initially bare Mo(110), then modified (added Cl: 7.2 per nm²), recoil ejection of MoCl from the surface, kick along the outward normal to the group MoCl as a whole with ligands that it shared with its neighbours, which has 10 Mo-Mo, 1 Mo-Cl and 2 Cl-Mo bonds to the surface and whose Mo lies 1.90 Å below the highest atom, 0.84 nm² cell at 0 K / RPBE on r2SCAN geometries (remark: the same calculation in r2SCAN missed its lab check on differences between elements' cohesive energies) / frozen-geometry removal energy E_rem of neutral MoCl: 7.27 eV
cubic yttria, F_O-V_O associate, charge 0, spin 1/2, about C1 symmetry, nucleus: Y with 5 O at 2.21 to 2.36 Å, 3.88 Å from the atom with the most spin / DD-PBE0 on HSE06 geometries (remark: hardly checked against measurements for such a metal; the orbital term is left out, and may be large; the isotropic part lacks core polarization) / isotropic part of the ⁸⁹Y hyperfine tensor: 12.1 MHz / ⁸⁹Y uniaxial hyperfine constant (A∥ − a_iso)/2: -2.97 MHz
gallium arsenide (GaAs), Be_Ga-V_As associate, in its lowest form at each charge / hybrid DFT (HSE06) / E(2+/0) - E_VBM: 0.36 eV / pressure coefficient of the (+2/0) transition level relative to the valence band maximum: -94 meV/GPa / d[EC − ε(+2/0)]/dP: 211 meV/GPa
niobium nitride Nb₄N₃ (space group #139), Si_Nb, the lowest of the inequivalent sites / DFT (r2SCAN) (remark: not checked against measurements) / Si impurity formation energy, referenced to bulk Si and bulk Nb: 3.12 eV